Calculated properties

We ran MACE-MPA-0 (machine-learned potential) on tetragonal SnRbCsBr₂Cl₄ (space group I4̄m2, no. 119) (sheared by +3% between the [100] and [001] axes) and found that its strain energy per atom is 0.545 meV per atom and its shearing stress (τ) is 0.168 GPa.
We ran r2SCAN on rhombohedral SnBaF₆ (space group R3̄, no. 148) (-0.75% isotropic strain within the (0001) plane) and found that its unit cell dimension a is 7.330 Å, its lattice constant c is 7.397 Å, its theoretical density is 5.355 g/cc, its avg. NN distance rNN is 2.080 Å, its shortest Ba nearest-neighbour distance is 2.766 Å and its longest Ba bond length in the first coordination shell is 2.913 Å. In the lab, unstrained SnBaF6 (KOsF6 type, R-3) shows a = 7.428, c = 7.418 Å.
We ran PBEsol on tetragonal InSc₅N₆ (space group P4/mmm, no. 123) and found that its atomic volume is 11.4 Å³ per atom.
We ran PET-MAD-S 1.6 (machine-learned potential) on monoclinic ordered Ge₀.₅Si₀.₅O₂ (space group Cc, no. 9) ((001) plane strained biaxially by -2.4%, remaining dimensions unchanged) and found that its strain energy per atom is 4.117 meV per atom and its mean in-plane stress σ∥ (positive = tensile) is -1.820 GPa.
When SiO2 (space group P6222) (-1.2% biaxial strain in the (10-10) plane) is calculated with PBEsol (remark: doubtful), the directionally averaged hole effective mass (harmonic mean) is 2.464 m₀.
When orthorhombic Ti₅NbHf₂Si₈ (space group Pmm2, no. 25) (+2.4% isotropic strain within the (010) plane) is calculated with r2SCAN, the longest Nb bond length in the first coordination shell is 2.957 Å and the strain along the (010) plane normal is -2.357 %.
When orthorhombic Ni₂CoMn (space group Pmmm, no. 47) (-0.75% strain applied along the [010] axis) is calculated with PBE, the net magnetization is 1.55 Bohr magnetons per atom.
When cubic RuHfBa₂O₆ (space group Fm3̄m, no. 225) is calculated with MACE-MPA-0 (machine-learned potential), the lowest zone-centre optic mode frequency (negative when imaginary) is 112.8 cm^-1.
We ran PBE on orthorhombic PdIrSi₂ (space group Pmn2₁, no. 31) and found that its average DOS within approximately ±0.2 eV of the Fermi level is 0.187 states/eV per atom.
When Ti2SiGe (space group C2/m) is calculated with PET-OMAD-S (machine-learned potential), the lowest zone-centre optic mode frequency (negative when imaginary) is 50.37 cm^-1.
We ran PBE0@PBE on tetragonal ZnLiPS₄ (space group I4̄, no. 82) (-4.5% isotropic strain within the (001) plane) and found that its computed direct gap Eg,dir is 4.736 eV.
We ran PBEsol on tetragonal Pb₂SbVO₆ (space group P4/mmm, no. 123) and found that its ΔEf is -1.54 eV/atom.